DFT results

scission of surface-bound CC(C)O into surface-bound CCO and a carbon adatom on Mo(321); harmonic transition-state theory on RPBE//rev-vdW-DF2; base-10 logarithm of the forward reaction rate constant in s⁻¹ at 200 °C: 3.7; base-10 logarithm of the forward reaction rate constant in s⁻¹ at 300 °C: 5.5; base-10 logarithm of the forward reaction rate constant in s⁻¹ at 400 °C: 6.7; log10 of the site-normalized backward rate constant in s⁻¹ at unit coverages, 300 °C: 1.5
gaseous RuO2F2, name: difluorodioxoruthenium; ωB97M-V//ωB97X-D3(BJ) (remark: not checked against measurements); adiabatic ionization energy: 11.14 eV; AEA: 3.56 eV
a free-standing (-111) film of 5 cation layers cut from monoclinic (P21/c) ZrO2, with 1 × (3 O replaced by 2 N) on each face per 44 Å² cell; one-shot HSE06 on r²SCAN+rVV10 orbitals and geometries (remark: not checked against measurements; the k-mesh can miss a band edge); average ionization potential of the two surfaces: 6.47 eV; EA (average of both surfaces): 1.67 eV; calculated band gap (counting any surface states): 4.81 eV
gaseous MoHCl3⁺, doublet, cation of: trichlorohydridomolybdenum; ωB97X-D3(BJ); Hirshfeld atomic charge of Mo: 0.79 e; Hirshfeld atomic charge of H: 0.00 e; least positive Hirshfeld charge at a single Cl center: 0.04 e; most positive Hirshfeld charge on a single Cl atom: 0.09 e; unpaired spin population on molybdenum from Hirshfeld analysis: 0.79; unpaired spin population on hydrogen from Hirshfeld analysis: 0.01
the gas-phase reaction Se(OEt)2 → SeH(OEt) + MeCHO; CCSD(T)//PBE0-D3(BJ) (remark: not checked against measurements); enthalpy of activation at 298 K (one step): 185.4 kJ/mol
a-InGaZnO (In:Ga:Zn = 2:1:3), In atom (with a share of the trapped electrons; neighbours O at 2.10, 2.17 and 2.28 Å; nearest metal Ga at 2.66 Å; 1.72 Å from the defect) at an O vacancy holding one H (charge -1; as H on metal; the missing O was bonded to 1 In, 2 Ga and 1 Zn; nearest metals Ga at 1.3 Å, In at 1.7 Å, Zn at 2.7 Å, Ga at 3.1 Å and Zn at 3.3 Å); LAK on r²SCAN geometries (remark: such values missed their lab check, which had only other elements; a learned potential made the glass; metals trap two of the electrons, and in HSE06 such forms are almost never as stable as charge +1; the sign means little, as η is near 1); ¹¹⁵In quadrupolar coupling constant C_Q: -325 MHz; ηQ: 0.89
tetragonal (P42/nmc) Hf0.5Zr0.5O2 with Y on 6.25% of the cation sites and compensating vacancies on 1.56% of the O sites, clamped to the polar phase's (111) plane at -2% biaxial strain, in its own lowest orientation, one quasi-random Hf15Zr15Y2O63 cell; r²SCAN+rVV10 (remark: not checked against measurements; the tetragonal cell is distorted, and is tetragonal only on average); average ion-clamped dielectric constant ε∞: 4.83
low-density amorphous InGaZnO4 (4.75 g/cm³), O atom (bonded to 1 In, 1 Ga and 2 Zn; 3.10 Å from the defect) at an O vacancy holding one H (charge +1; as H on metal; the missing O was bonded to 3 In; nearest metals In at 1.9 Å, In at 2.1 Å, In at 2.1 Å, Zn at 3.2 Å and Zn at 3.4 Å); r²SCAN (remark: such values missed their lab check; a learned potential made the glass); NQCC C_Q for ¹⁷O: 3.78 MHz; ηQ: 0.58
amorphous In-Zn oxide (In:Zn = 2:1), Zn atom (neighbours O at 1.92, 1.96 and 1.97 Å; H at 1.72 Å; nearest metal In at 3.05 Å; 1.72 Å from the defect) at interstitial H (charge -1; as H on metal; nearest metals Zn at 1.7 Å, In at 1.8 Å, Zn at 3.0 Å, In at 3.2 Å and In at 3.3 Å); r²SCAN (remark: such values missed their lab check; a learned potential made the glass; usually not the lowest form at this charge); ⁶⁷Zn quadrupolar coupling constant C_Q: -19.8 MHz; ηQ: 0.66
polar Pca2₁ phase of ZrO2 with 3.12 cat.% Ba and compensating vacancies on 1.56% of O sites, Zr31BaO63 SQS (one configuration), (111) film strained biaxially by +2%, collective polarization reversal, anions crossing the cation planes, Pbcm-mediated; PBEsol (remark: the same calculation in r2SCAN+rVV10 missed its lab check; real films switch at far lower fields); intrinsic coercive field for forward switching, from the steepest slope of the energy path: 16.1 MV/cm; ideal coercive field from the steepest point of the switching energy profile, backward: 14.3 MV/cm
bare (111) face of copper, reaction Ru(EtCp)2 → C14H17Ru* + H* (by C-H scission; Ru(EtCp)2 = bis(ethylcyclopentadienyl)ruthenium) at a full inhibitor layer of methanethiol (bound by MeSH → CH3S* + ½ H2; 6.1 per nm²), A = 1.48 nm², P = 10 Pa; transition-state theory on r²SCAN+rVV10 (remark: not checked against measurements; a surface atom is drawn up, over an unknown barrier; an unconfirmed saddle; with estimated vibrations); log10 of the reverse rate constant in s⁻¹ at 250 °C: 6.5
TaN (P-6m2), C migration by the interstitial mechanism, at rest C takes a site of N and pushes that atom out, in the fastest direction, within the (001) plane; RPBE + harmonic transition-state theory on rescaled r²SCAN geometries and vibrations (remark: not checked against measurements; a lower path may have been missed; most of the impurity would be trapped at vacancies, so a measured diffusivity would be lower); log₁₀ D (D in m²/s) at 100 °C: -39.7; log₁₀ D (D in m²/s) at 400 °C: -25.0; log₁₀ D (D in m²/s) at 800 °C: -18.1; Arrhenius activation energy Ea of diffusion at 400 °C: 2.45 eV; log₁₀[D₀/(m² s⁻¹)] at 400 °C: -6.6